formula	space group	system	theory	result
orthorhombic Al4 Ga3 Mg1 Sr2	C222	Li on the Ga site (5-fold site), substitution level 1/9	HSE06	N(E) within ~0.4 eV of EF 0.231 states/eV per atom
hexagonal Hf5 Si3	P6₃/mcm	In on the Si site, substitution level 1/12	HISS	N(E) within ~0.4 eV of EF 0.345 states/eV per atom
NbSi4C5	I-4m2	B substituting for C (site 2 of 3), 1 in 25	r²SCAN+SOC	N(E) within ~0.4 eV of EF 0.263 states/eV per atom
tetragonal Co5 Pd3	I4/mmm	-	rev-vdW-DF2	N(E) within ~0.4 eV of EF 1.148 states/eV per atom; spin polarization near the Fermi level -69.92 %; largest local magnetic moment (spin contribution) 1.800 Bohr magnetons
triclinic Sc3 Se1	P1	-	LDA	N(E) within ~0.4 eV of EF 1.248 states/eV per atom
orthorhombic Au3 Ga1 Sr2	Pmm2	neutral Au vacancy (next to 3 Au), periodic cell with 24 atoms	PBEsol	N(E) within ~0.4 eV of EF 0.513 states/eV per atom
D019 MoCo₃	-	Rh on the Mo site, substitution level 1/6	BEEF-vdW	N(E) within ~0.4 eV of EF 1.015 states/eV per atom; spin polarization near the Fermi level -2.50 %; net μ_spin per cell 10.37 Bohr magnetons; largest local magnetic moment (spin contribution) 0.756 Bohr magnetons
YScSb2	R-3m	Sn substituting for Sb, 1 in 14	r²SCAN+SOC	N(E) within ~0.4 eV of EF 0.193 states/eV per atom